Calculated properties

* Sc3AlC in P6_3/mmc: DFT-HSE06 density of states within about 0.2 eV of the Fermi level 0.131 states/eV per atom
* NbOFBr2 in C2: HSE06+D3(BJ) lowest optical phonon at the zone centre (negative if imaginary) 49.19 cm⁻¹
* Li2HgGeTe4 in I-42m: DFT-PBEsol (remark: without LO-TO splitting) highest zone-center phonon 353 cm⁻¹
* Rb2SiF2Cl4 in C2/m: HSE06+BSE binding energy of the lowest direct exciton 1.701 eV, energy of the lowest bright exciton 4.927 eV, refractive index at 589 nm with excitons 1.694